Calculated properties

vdW-DF3-opt2 predicts that HgGa2Se2 in #166 has a net magnetization of 0.00 Bohr magnetons per atom.

r²SCAN+U gives FeAl7(BAs4O16)(AsO4)5 in C2 (remark: the magnetic order is undecided) a net magnetization of 0.09 Bohr magnetons per atom.

r²SCAN+U gives Co2Ga4O9 in C2/m a net magnetization of 0.00 Bohr magnetons per atom.

r2SCAN predicts that Cs5BaPd9Se12 in #8 has a net magnetization of 0.00 Bohr magnetons per atom.

r²SCAN+rVV10 predicts that K2CuAs in #63 has a net magnetization of 0.00 Bohr magnetons per atom.

r2SCAN gives Fe4GaTe in P-62m a net magnetization of 1.74 Bohr magnetons per atom.

PBEsol predicts that ZrTaIr2SnSb in P-4m2 has a net magnetization of 0.00 Bohr magnetons per atom.

r2SCAN gives Ti3Cu2C2 in R-3m a net magnetization of 0.00 Bohr magnetons per atom.

r2SCAN gives (COTe)(CO2)7 in #146 a net magnetization of 0.00 Bohr magnetons per atom.

r2SCAN predicts that B20 RhSn has a net magnetization of 0.00 Bohr magnetons per atom.

r2SCAN gives Mn5Pt6Sb5 in #82 a net magnetization of 1.39 Bohr magnetons per atom.

r²SCAN+rVV10 gives CdIn2SnN4 in #31 a net magnetization of 0.00 Bohr magnetons per atom.